Calculated properties

Compound  Space group  System  Method  Remark  Hall carrier density at 295 K from the absolute value of the average Hall coefficient [×10²² cm⁻³]  Hall mobility at 295 K normalized to a 1 nm mean free path [cm²/Vs]
H-phase Ti2CS  -  after r2SCAN structural relaxation  PBEsol + Boltzmann transport with a constant mean free path  the same calculation in r2SCAN missed its lab check  0.385  5.56
HfPtAl  P-62c  r2SCAN structure  PBEsol + Boltzmann transport with a constant mean free path  the same calculation in r2SCAN missed its lab check; so anisotropic that a polycrystal's value can lie far from the mean  0.702  3.19
Ni3Sn4  C2/m  r2SCAN structure, axes b < c < a  LAK + Boltzmann transport with a constant mean free path  the same calculation in r2SCAN missed its lab check; so anisotropic that a polycrystal's value can lie far from the mean  1.76  2.45
Pt2Ga3  P-3m1  r2SCAN structure  PBEsol + Boltzmann transport with a constant mean free path  the same calculation in r2SCAN missed its lab check  0.904  4.02